the aqueous conversion of [Ce(C2H6O7P2)(OH)(H2O)5]⁺ (dodecahedral, singlet, ligand bound by 2 phosphoryl O, protonated at alcohol O and phosphoryl O ×2) to [Ce(C2H6O7P2)(OH)(H2O)4]⁺ (capped trigonal prismatic, singlet, ligand bound by 2 phosphoryl O, protonated at alcohol O and phosphoryl O ×2) (balanced by liquid water; ligand, in any protonation state: 1-hydroxyethane-1,1-diphosphonate) was studied in r2SCAN-D4/SMD//B3LYP-D4 with no outer waters (remark: not checked against measurements), where its standard free energy change ΔG° at 25 °C equals 12.2 kJ/mol.